Calculated properties

B2 on the Al/Ni-terminated (110) surface of NiAl was studied in rev-vdW-DF2 (remark: the surface itself rearranges), where its shortest bond from adsorbate B to surface Ni equals 1.92 Å, its shortest bond from adsorbate B to surface Al equals 2.08 Å and its B-B bond length within the adsorbate equals 1.68 Å.